DFT results

Compound  System  Method  Remark  E_b (positive if bound) vs. interstitial H 6.0 Å into amorphous InGaZnO4, E_F at the valence band maximum of amorphous InGaZnO4 [eV]  Binding energy (positive if bound) relative to interstitial H 6.0 Å into the amorphous InGaZnO4, Fermi level at mid-gap of amorphous InGaZnO4 [eV]
W replacing Ga, plus added H, near the interface of an amorphous SiO2 layer on amorphous InGaZnO4  0.3 angstroms inside the InGaZnO4 (amorphous) from interface 1  HSE  one site in one model; the passivant doesn't stay bonded at the defect; an unsure charge correction; its depth differs with its charge; not checked against measurements  -0.12  -0.12